Simulation summary

r2SCAN meta-GGA gives Mg14FeBi [P-6m2] an E$_f$ of 0.1 eV per atom.